Computed values

| Crystal | System | Method | Remark | Lowest principal static k-value | Intermediate principal component of the diagonalized static dielectric tensor | Static dielectric constant εs (largest principal component) |
|---|---|---|---|---|---|---|
| Al-substituted rutile TiO2 (8-f.u. supercell, 4 Al_Ti, 2 oxygen vacancies) | stress-free P1 phase, most stable arrangement tested, ideal rutile frame with a ≤ b, single-domain state at fixed strain and 0 K | LDA | the same calculation in r2SCAN+rVV10 missed its lab check; the rutile cell is probably only metastable; undoped rutile TiO2 comes out much too soft | 17.9 | 20.8 | 31.7 |